Relaxed structures from a DFT study of WCl6 adsorbed on Si(111), with one H on each top Si atom

They can include metastable forms and reference structures, such as a clean host or a free molecule. Learned potentials proposed many of the starting structures, and made any amorphous part.

A slab (Cl6H18Si54W), relaxed in r2SCAN+rVV10 with the first 27 atoms held:
79
Lattice="11.531 0 0 -5.7655 9.9862 0 0 0 31" pbc="T T F"
H 1.922 1.11 5
H 5.766 1.11 5
H 9.609 1.11 5
H 0 4.438 5
H 3.844 4.438 5
H 7.687 4.438 5
H -1.922 7.767 5
H 1.922 7.767 5
H 5.766 7.767 5
Si 1.922 1.11 6.496
Si 5.766 1.11 6.496
Si 9.609 1.11 6.496
Si 0 4.438 6.496
Si 3.844 4.438 6.496
Si 7.687 4.438 6.496
Si -1.922 7.767 6.496
Si 1.922 7.767 6.496
Si 5.766 7.767 6.496
Si 0 0 7.28
Si 3.844 0 7.28
Si 7.687 0 7.28
Si -1.922 3.329 7.28
Si 1.922 3.329 7.28
Si 5.766 3.329 7.28
Si -3.844 6.657 7.28
Si 0 6.657 7.28
Si 3.844 6.657 7.28
Si -1.92 3.328 9.629
Si 1.925 3.328 9.629
Si 5.767 3.328 9.63
Si -3.841 6.657 9.627
Si 0.001 6.657 9.627
Si 3.846 6.656 9.629
Si -5.763 9.985 9.629
Si -1.92 9.984 9.627
Si 1.924 9.985 9.629
Si 0.001 2.219 10.419
Si 3.845 2.216 10.419
Si 7.688 2.219 10.419
Si -1.921 5.548 10.419
Si 1.92 5.549 10.419
Si 5.769 5.549 10.419
Si -3.843 8.876 10.418
Si 0.001 8.876 10.419
Si 3.845 8.876 10.418
Si 0.003 2.218 12.769
Si 3.847 2.215 12.769
Si 7.69 2.218 12.769
Si -1.919 5.546 12.769
Si 1.922 5.548 12.77
Si 5.771 5.548 12.77
Si -3.841 8.876 12.769
Si 0.003 8.876 12.769
Si 3.847 8.875 12.769
Si 1.923 1.108 13.535
Si 5.769 1.108 13.535
Si 9.611 1.108 13.533
Si 0.001 4.436 13.535
Si 3.846 4.438 13.514
Si 7.69 4.436 13.536
Si -1.92 7.766 13.533
Si 1.924 7.767 13.535
Si 5.767 7.767 13.535
H 1.916 1.104 15.029
H 5.775 1.104 15.029
H 9.612 1.108 15.027
H -0.006 4.432 15.029
H 3.846 4.437 15.001
H 7.696 4.433 15.03
H -1.92 7.766 15.028
H 1.925 7.776 15.029
H 5.768 7.776 15.029
Cl 2.207 5.38 17.145
Cl 3.842 2.576 17.156
Cl 5.453 5.394 17.157
W 3.829 4.452 18.501
Cl 2.202 3.507 19.803
Cl 5.456 3.522 19.814
Cl 3.816 6.333 19.804
